{"compound": "monoclinic Sc6GeSe2S3", "space_group": "C2/m", "method": "r2SCAN", "theoretical VBM–CBM gap [eV]": 0.00}